Calculated properties

When monoclinic PuTiCl$_{6}$ (space group C2/m, #12) is calculated with r²SCAN+U+rVV10, the mean energy of the filled chlorine 3p states measured from the valence band edge is -3.65 eV.
When orthorhombic TiGeSe$_{4}$ (space group Cmc2$_{1}$, #36) is calculated with r²SCAN+rVV10, the mean energy of the filled selenium 4p states measured from the valence band edge is -3.40 eV.
When monoclinic K$_{2}$Cu$_{2}$PaTe$_{4}$ (space group C2/m, #12) is calculated with r²SCAN+rVV10, the mean energy of the filled protactinium 5f states measured from the valence band edge is -0.71 eV, the number of electrons in occupied 5s states per Te atom is 1.7, the mean energy of the filled tellurium 5s states measured from the valence band edge is -11.34 eV, the number of electrons in occupied 5p states per Te atom is 4.7 and the mean energy of the filled tellurium 5p states measured from the valence band edge is -2.95 eV.
When orthorhombic K$_{2}$NaInP$_{2}$ (space group Ibam, #72) is calculated with r²SCAN+rVV10, the mean energy of the filled phosphorus 3p states measured from the valence band edge is -1.26 eV.
When cubic Cs$_{2}$PbPdCl$_{6}$ (space group Fm-3m, #225) is calculated with r²SCAN+rVV10, the mean energy of the filled palladium 4d states measured from the valence band edge is -2.69 eV, the number of electrons in occupied 3p states per Cl atom is 5.6 and the mean energy of the filled chlorine 3p states measured from the valence band edge is -2.94 eV.
When orthorhombic K$_{2}$PbInBr$_{5}$ (space group Cmc2$_{1}$, #36) is calculated with r²SCAN+rVV10, the mean energy of the filled indium 5s states measured from the valence band edge is -2.38 eV, the number of electrons in occupied 5p states per In atom is 0.8, the number of electrons in occupied 4p states per Br atom is 5.5 and the mean energy of the filled bromine 4p states measured from the valence band edge is -2.18 eV.
When tetragonal BiCu$_{2}$GaSe$_{4}$ (space group I-42m, #121) is calculated with r²SCAN+rVV10, the mean energy of the filled gallium 4s states measured from the valence band edge is -8.04 eV, the number of electrons in occupied 4p states per Ga atom is 1.8, the number of electrons in occupied 4p states per Se atom is 4.6 and the mean energy of the filled selenium 4p states measured from the valence band edge is -3.60 eV.
When orthorhombic FrCeCdTe$_{3}$ (space group Cmcm, #63) is calculated with r²SCAN+rVV10, the mean energy of the filled tellurium 5s states measured from the valence band edge is -10.82 eV, the number of electrons in occupied 5p states per Te atom is 4.8 and the mean energy of the filled tellurium 5p states measured from the valence band edge is -2.14 eV.
We ran r²SCAN+rVV10 on MnAl2Te4 (space group P-42m) and found that its mean energy of the filled tellurium 5p states measured from the valence band edge is -2.49 eV.
We ran r2SCAN on LaCuTeS (space group P21/c) and found that its mean energy of the filled tellurium 5s states measured from the valence band edge is -11.32 eV, its number of electrons in occupied 5p states per Te atom is 4.6, its mean energy of the filled tellurium 5p states measured from the valence band edge is -2.84 eV, its number of electrons in occupied 3p states per S atom is 4.7 and its mean energy of the filled sulfur 3p states measured from the valence band edge is -3.44 eV.
We ran r²SCAN+rVV10 on cubic AlTi$_{4}$Te$_{8}$ (space group F-43m, #216) and found that its mean energy of the filled tellurium 5p states measured from the valence band edge is -2.72 eV.
When orthorhombic Cs$_{2}$NaAlAs$_{2}$ (space group Ibam, #72) is calculated with r²SCAN+rVV10, the mean energy of the filled arsenic 4p states measured from the valence band edge is -1.36 eV.
We ran r²SCAN+rVV10 on monoclinic Ba$_{2}$BePaS$_{5}$ (space group P2$_{1}$, #4) and found that its mean energy of the filled sulfur 3p states measured from the valence band edge is -3.40 eV.
When orthorhombic CaAg$_{2}$GeSe$_{4}$ (space group I222, #23) is calculated with r²SCAN+rVV10, the mean energy of the filled selenium 4p states measured from the valence band edge is -3.94 eV.
When tetragonal Tl$_{5}$Te$_{2}$Cl (space group I4/mcm, #140) is calculated with r²SCAN+rVV10, the mean energy of the filled tellurium 5p states measured from the valence band edge is -2.25 eV, the number of electrons in occupied 3p states per Cl atom is 5.5 and the mean energy of the filled chlorine 3p states measured from the valence band edge is -3.34 eV.
We ran r²SCAN+rVV10 on monoclinic Bi$_{2}$RhS$_{4}$Cl (space group C2/m, #12) and found that its mean energy of the filled sulfur 3p states measured from the valence band edge is -3.06 eV, its number of electrons in occupied 3p states per Cl atom is 5.5 and its mean energy of the filled chlorine 3p states measured from the valence band edge is -2.95 eV.
We ran r2SCAN on CaCuScTeS2 (space group Cmcm) and found that its mean energy of the filled tellurium 5p states measured from the valence band edge is -3.21 eV, its number of electrons in occupied 3p states per S atom is 5.0 and its mean energy of the filled sulfur 3p states measured from the valence band edge is -3.97 eV.
When orthorhombic RbTl$_{3}$Br$_{4}$ (space group Cmmm, #65) is calculated with r²SCAN+rVV10, the mean energy of the filled bromine 4p states measured from the valence band edge is -1.89 eV.
When RbLi2BiI6 (space group R-3) is calculated with r²SCAN+rVV10, the mean energy of the filled iodine 5p states measured from the valence band edge is -1.14 eV.
When tetragonal K$_{2}$PbSnTe$_{4}$ (space group I-42m, #121) is calculated with r²SCAN+rVV10, the mean energy of the filled tin 5s states measured from the valence band edge is -8.01 eV, the number of electrons in occupied 5p states per Sn atom is 2.3, the number of electrons in occupied 5s states per Te atom is 1.8, the mean energy of the filled tellurium 5s states measured from the valence band edge is -10.74 eV, the number of electrons in occupied 5p states per Te atom is 4.6 and the mean energy of the filled tellurium 5p states measured from the valence band edge is -2.09 eV.
When monoclinic Cs$_{2}$Na$_{2}$PuS$_{4}$ (space group C2/m, #12) is calculated with r²SCAN+rVV10, the mean energy of the filled sulfur 3p states measured from the valence band edge is -1.23 eV.
When monoclinic Ba$_{2}$SiSe$_{2}$S$_{2}$ (space group P2$_{1}$/m, #11) is calculated with r²SCAN+rVV10, the mean energy of the filled sulfur 3p states measured from the valence band edge is -2.15 eV.
When rhombohedral Cr$_{2}$GeVS$_{6}$ (space group R3, #146) is calculated with r2SCAN, the mean energy of the filled vanadium 3d states measured from the valence band edge is -1.45 eV, the number of electrons in occupied 3p states per S atom is 4.6 and the mean energy of the filled sulfur 3p states measured from the valence band edge is -3.62 eV.
When monoclinic Rb$_{5}$TlI$_{6}$ (space group C2/m, #12) is calculated with r²SCAN+rVV10, the mean energy of the filled iodine 5p states measured from the valence band edge is -0.87 eV.